Computed values

compound & space group & case & functional & remark & result \\
\hline
TaNbN2 & Imm2 & (100) surface, 4.4 Å film & rev-vdW-DF2 & doubtful: it includes the strain energy of another functional's geometry & surface energy 3.39 J/m² \\
chalcopyrite ZnSnAs$_2$ & - & (110) face, 8.3 Å thick film & MACE-MPA-0 (machine-learned potential) & - & surface energy 0.51 J/m² \\
SrGa2In2 & Imm2 & (010) surface, 7.3 Å film & PET-OMat-S (machine-learned potential) & - & surface energy 0.47 J/m² \\
In$_3$PSb$_2$ & P3m1 & - & DFT-PBEsol & - & incompressibility 48 GPa \\